DFT results

Nb1 S2 Se2 V1 [P-3m1, No. 164], treated as non-magnetic by rVV10+SOC → computed band gap 0.0 eV
delafossite YCuO2 [R-3m] by r2SCAN → computed smallest direct gap 2.951 eV
Hf<sub>2</sub>GaN (hafnium gallium nitride) [R3m, No. 160] by PBEsol → formation energy -1.3 eV/atom
MgZrZn [P4/nmm] by HSE06 → lowest optical phonon at the zone centre (negative if imaginary) 82.67 cm⁻¹
Tl4SSe [C2/m], -1.6% biaxial strain in the (010) plane by HSE03 → density of states within about 0.2 eV of the Fermi level 0.053 states/eV per atom
FeZn<sub>5</sub> intermetallic [Cmmm, No. 65] by PBEsol → computed band gap 0.0 eV
Cd4 S1 Se2 Te1 [I-42m, No. 121] by PBEsol → lowest optical phonon at the zone centre (negative if imaginary) 40.72 cm⁻¹
LaCu7O12 [Im-3] by MACE-MPA-0 (machine-learned potential) → longitudinal speed of sound in a polycrystal 6.228 km/s, transverse speed of sound in a polycrystal 3.066 km/s, elastic Debye temperature 473.6 K
Na<sub>2</sub>PdBr<sub>6</sub> (sodium palladium bromide) [R-3, No. 148] by rev-vdW-DF2 → bulk modulus 17 GPa
HfZrPt2AlBi [I-4] by r2SCAN → hole mass (harmonic mean over directions) 0.545 m_e
RbLi2BrCl2 [Immm] by PBEsol → volume 24 Å³/atom
In2VF6 [C2/m], no spin by BLYP (remark: doubtful: it includes the strain energy of another functional's geometry) → energy relative to the ferromagnetic start 358.3 meV per V atom